First-principles data

compound & symmetry & case & method & remark & result \\
\hline
a-InGaO (In:Ga = 1:5) & - & Ga atom (bonded to 4 O at 1.80 to 1.89 Å), defect-free, quenched sample 8 & HSE06 on r²SCAN geometries & such values missed their lab check; a learned potential made the glass & ⁷¹Ga C_Q -20.2 MHz \\
Ti5Si3 & P63/mcm & B trapped at a vacancy of Si, B next to 9 Ti, including the vacancy's formation, B taken from B2H6 with release of H2, removed Si referred to the pure element & PBEsol on rescaled r²SCAN geometries & not checked against measurements & E$_{sol}$ (no ZPE) 1.40 eV; solution energy including r2SCAN zero-point energy 1.04 eV \\
hexagonal Ru & P6₃/mmc, #194 & Si-F pair (Si on Ru's site and F off-centre on a vacant Ru site), 96-site supercell, 3.46 Å apart, on lattice sites 3.79 Å apart, sharing 2 host neighbours, F beside 3 Ru & DFT-r2SCAN & this method missed its lab check on indium's pairs in Cu and Ag; may include binding to the vacancy beside F; the interaction reaches far, so further shells and periodic images may matter & binding energy of the complex (positive if association is favoured) -0.024 eV \\
zincblende CdTe & F$\bar{4}$3m, cubic & complex of substitutional As on the Te site and substitutional Cl on the Te site, charge 0, atom: Cl with 3 Cd at 2.76 to 2.80 Å, part of the defect & DFT-r2SCAN & - & QTAIM atomic charge of Cl in the ground state -0.69 e \\
initially bare wurtzite ZnO(10-10), after replacing 1.5 O per nm² by 2 Br each & - & 1.34 nm² cell & r²SCAN+rVV10 & a rebuilt layer, which a real surface needn't reach; from a provisional projection & ICOHP(Br-Zn), mean for added Br bonded to 3 Zn -1.28 eV; ICOBI_avg (Br–Zn) for added Br with 3 Br–Zn bonds 0.21 \\
a-GaZnO (Ga:Zn = 2:1) & - & O atom (of a hydroxyl; neighbours Ga at 1.91 Å (which has 3 O), Zn at 1.98 Å (4 O); H at 0.966 Å; 0.97 Å from the defect) at interstitial H (charge -1; as a hydroxyl; nearest metals Zn at 2.3 Å, Ga at 2.5 Å, Ga at 3.1 Å, Zn at 3.4 Å and Ga at 3.4 Å) & DFT-r2SCAN & not checked against measurements; a learned potential made the glass; metals trap two of the electrons; without the cell's charged background, about 0.2 eV higher per unit of positive charge; with the core hole its sign may differ & initial-state O 1s core-level shift (CLS) from the mean O binding energy in the defect-free film -0.35 eV; initial-state ΔBE(O 1s) vs. the same atom without the defect 0.29 eV \\
Co & Fm$\bar{3}$m, cubic & interstitial Br, ferromagnetic, most stable site, Br next to 6 Co, host Co displaced off the lattice sites, Br taken from HBr with release of H2 & RPBE & not checked against measurements; the small cell strains the interstitial, raising its energy & E$_{sol}$ (no ZPE) 6.59 eV; heat of solution with zero-point correction 6.61 eV \\
[Mo(C$_2$H$_4$NO$_2$)(H$_2$O)$_4$]²⁺ in aqueous solution & - & octahedral, quartet, ligand bound by 1 amine N and 1 carboxyl O; ligand, in any protonation state: glycinate & ωB97M-V/SMD//B3LYP-D4 with no outer waters & - & Mo IAO atomic charge 1.52 e; q$_{IAO}$(gly) -0.36 e; mean IAO charge of the aqua ligands 0.21 e; IAO charge on the most positive H 0.451 e; Mo spin population 2.89 \\
glassy Sc$_2$O$_3$ & - & reaction Sc-O + HF → Sc-F + H-O of one molecule with one Sc-O bond, at one 2.03 Å bond picked as typical, with the attacked Sc bonded to 6 O, and the leaving O to 4 Sc at angles of 92°, 98° and 119° to the bond & rev-vdW-DF2 on r²SCAN+rVV10 geometries & the same calculation in r2SCAN+rVV10 missed its lab check on reaction energies; a learned potential made the glass; other bonds change too; the search is unsure in glasses with a metal; the molecule falls apart with no barrier; the attacked bond doesn't fully break; includes a lasting rearrangement of the glass & Δ$_r$E relative to the infinitely separated molecule and glass, negative if exoergic 0.06 eV \\
wurtzite GaN & P63mc & Pt on Ga's site, charge -1, spin 1, about C3v symmetry, nucleus: N with 3 Ga at 1.90 to 1.91 Å and 1 Pt at 2.18 Å, 2.18 Å from the atom with the most spin, mean of 3 alike & DFT-HSE06 & - & ¹⁴N isotropic hyperfine coupling constant 16.2 MHz; ¹⁴N anisotropic hyperfine constant b (A∥ = a + 2b) 4.17 MHz; ¹⁴N nuclear quadrupole coupling constant 0.59 MHz; asymmetry parameter of the electric-field-gradient (EFG) tensor 0.07; site spin magnetisation (Voronoi-cell integration) 0.185 electrons; l = 0 projected spin population in the atom's PAW sphere 0.013 electrons \\
monoclinic HfO2 & P21/c & Lu on Hf's site next to Y on Hf's site, charge 0, atom: O with 1 O at 1.50 Å, 1 Hf at 2.20 Å, 1 Lu at 2.20 Å and 1 Y at 3.02 Å, 2.2 Å from the defect & HSE06 ΔSCF on r²SCAN geometries & such values missed their lab check & O 1s BE shift referenced to the same crystallographic site in the pristine host 2.65 eV; O 1s binding energy minus its site-averaged value in the defect-free lattice 2.39 eV \\
diffusion of the pair of substitutional Zr and a vacancy on Si sites along the (114)[1-10] symmetric tilt grain boundary in C11b WSi2 & - & - & DFT-r2SCAN & not checked against measurements; may be too low, as the bulk's cell is small & migration barrier in the easiest direction minus the bulk's, plus the segregation energy -2.52 eV \\
Nb$_4$N$_3$ & I4/mmm, tetragonal & substitutional Ir on the N site, the lowest of the inequivalent sites, rich limits set by the pure elements or spontaneous vacancies, ignoring other compounds & DFT-r2SCAN & not checked against measurements & solution energy of Ir under Nb-rich conditions, relative to bulk Ir 4.51 eV; solution energy of Ir under N-rich conditions, relative to bulk Ir 6.68 eV \\
2×1-reconstructed Ge(001), otherwise H-terminated & - & reaction Si3H8(g) → Si3H7* + H* (dissociative adsorption) at the two atoms of one dimer (bare Ge and bare Ge), 2.56 nm² cell & RPBE//r²SCAN+rVV10 & not checked against measurements & reactant adsorption energy (negative if bound) 0.40 eV; reaction energy from separated reactants to product -0.76 eV \\
third intermediate in the aqueous cleavage of the Si-O bond of SiF3-OAl(OH)3⁻ (a cluster model of a silicate of Al) by HF with H3O⁺ & - & 3 further explicit waters, etchant at 1 mol/L, its parts already together, associative path; at this point: adduct & ωB97M-V/SMD//B3LYP-D4 & - & WBI(Si–O_leaving) 0.48; intrinsic atomic orbital partial charge on the central silicon atom 1.99 e; IAO partial charge of the leaving oxygen atom -0.85 e \\
amorphous In-Ga-Zn-O (In:Ga:Zn = 5:1:3) & - & In atom (bonded to 6 O at 2.10 to 2.40 Å), defect-free, quenched sample 5 & DFT-r2SCAN & such values missed their lab check, which had only other elements; a learned potential made the glass & quadrupole coupling constant C_Q of ¹¹⁵In -86 MHz; EFG tensor asymmetry 0.71 \\
interstitial H near the HfSiO$_4$/Si(001) interface & - & 3.7 Å into the Si from interface 1, the upper (001) face of Si against HfSiO4, bonded to 2 Si at charge +1, bonded to 1 Si at charge -1 & HISS & one site in one model; a metastable level in HSE06; its depth differs with its charge; the same calculation in HSE06 missed its lab check & E(+1/0) − E$_V$, with E$_V$ of Si 0.96 eV; E(0/-1) − E$_V$, with E$_V$ of Si 0.22 eV \\
Si & Fd$\bar{3}$m, cubic & Si-site Ru impurity at the 30-degree Shockley partial dislocation, Burgers vector 1/6⟨112⟩, line along ⟨110⟩, glide plane (111), core structure: glide set, with its core atoms paired along the line, one defect per 15.4 Å of line & dielectric-dependent r²SCAN hybrid on r²SCAN geometries & the same calculation in r2SCAN missed its lab check & binding energy to the dislocation in charge state 0 (positive = attractive) 0.10 eV \\
A-La$_2$O$_3$ & - & complex of substitutional N on the O site and a La vacancy defect, charge +1, at a 4-fold site of O, C1 symmetry, local vibrational mode: the 3rd highest of 3 & DFT-r2SCAN & - & fraction of the mode's kinetic energy on one O atom 1.38 Å from the defect N atom 0.48; fraction of the mode's kinetic energy on one O atom 1.36 Å from the defect N atom 0.39; fractional contribution of the defect's nitrogen atom to the kinetic energy of the mode 0.12 \\
the aqueous equilibrium [Cd(C2O4)(H2O)4] ⇌ [Cd(C2O4)(OH)(H2O)2]⁻ + H2O + H⁺ & - & ligand, in any protonation state: oxalate & r²SCAN-D4/SMD//B3LYP-D4 with no outer waters and a literature proton hydration energy & the same calculation in ωB97M-V/SMD missed its lab check; the method's mean absolute error on like measurements is 4.0 log units & −log K$_a$ at 25 °C 10.8 \\
a-GaZnO (Ga:Zn = 1:1) & - & O atom (bonded to 2 Ga and 1 Zn; 2.49 Å from the defect) at interstitial H (charge -1; as H on metal; nearest metals Zn at 1.6 Å, Ga at 2.1 Å, Ga at 2.4 Å, Zn at 3.0 Å and Zn at 3.1 Å) & DFT-r2SCAN & such values missed their lab check; a learned potential made the glass; usually not the lowest form at this charge & ¹⁷O quadrupolar coupling constant C_Q 4.85 MHz; EFG tensor asymmetry 0.34 \\
wurtzite GaN with Ca on 16.7% of the cation sites and Zr on 16.7% of the cation sites & - & (0001) film at +2% biaxial strain, one quasi-random Ga32Ca8Zr8N48 cell & r²SCAN+rVV10 & not checked against measurements & static dielectric constant perpendicular to c at fixed strain 12.14; ε$_{33}$^S (static) 15.40 \\
uncovered (110) face of molybdenum & - & band of the symmetric Si-F stretch of F bonded to Mo and Si (one mode per cell) at the reacting site before the step F* + SiF3* → SiF4 (earlier: SiF4 dissociates at its bond to F), 1.1 nm² cell & r²SCAN+rVV10 & - & average interatomic distance in the bonds that stretch 1.669 Å; Cartesian force constant of the bonded pair projected onto the bond axis 16.9 eV/Å² \\
uncovered (111) face of platinum & - & C atom (in C4H10AlO; bonded to 3 H and C; one of 2 alike) of the adsorbed product of the step AlMe2(OiPr) → AlMe(OiPr)* + Me*, coverage 0.94 per nm² & r²SCAN+rVV10 & the program warned about the relaxation's electronic state; the product may have lower forms & shortest C–H bond 1.09 Å; distance from C to its farthest bonded H neighbor 1.10 Å; C-C bond distance 1.51 Å; vertical offset Δz from the highest non-H atom of the pre-adsorption surface 3.5 Å \\